{"formula": "low-density amorphous InGaZnO4 (5.24 g/cm³)", "case": "O atom (bonded to 1 In, 1 Ga and 1 Zn; 3.63 Å from the defect) at an O vacancy (charge +2; the missing O was bonded to 1 Ga and 3 Zn; nearest metals Zn at 1.8 Å, Ga at 2.0 Å, Zn at 2.8 Å, Zn at 2.8 Å and In at 3.5 Å)", "xc": "r²SCAN", "remark": "not checked against measurements; a learned potential made the glass; includes a lasting rearrangement of the glass; without the cell's charged background, about 0.2 eV higher per unit of positive charge; with the core hole its sign may differ", "initial-state O 1s binding-energy shift (relative to its element's mean in the defect-free film) [eV]": -0.35, "initial-state O 1s binding-energy shift (relative to the same atom without the defect) [eV]": 0.02}